DFT results

Task: estimate the r²SCAN+rVV10 result for an O atom (in MoO2; bonded to Mo) of the adsorbed product of the step MoO2Cl* → MoO2* + Cl* (earlier: MoO2Cl2 dissociates at its bond to Cl) on clean Co(0001) (at a coverage of 1.19/nm²) (remark: the product may have lower forms).
Answer: bond length O-Mo 1.69 Å and height above the adsorbate-free surface's top heavy atom 3.4 Å

Task: estimate the r²SCAN+rVV10 result for an O atom (bonded to Mo, and to Hf of the surface) of intact adsorbed MoO2Cl2 on hydroxylated (-111) surface of monoclinic HfO2 with 2.3 terminal and 2.3 bridging OH groups per nm² (at a coverage of 0.76/nm²).
Answer: bond length O-Mo 1.75 Å, bond length O-Hf (to the surface) 2.17 Å and height above the adsorbate-free surface's top heavy atom 0.4 Å

Task: estimate the r²SCAN+rVV10 result for an O atom (in ClMoO2; bonded to Mo, and to Cu of the surface) of reacted MoO2Cl2 (split into ClMoO2 (on Cu) and Cl (on Cu)) on clean Cu(100) (at a coverage of 0.99/nm²) (remark: other products may be lower).
Answer: bond length O-Mo 1.74 Å, bond length O-Cu (to the surface) 2.00 Å and height above the adsorbate-free surface's top heavy atom 2.1 Å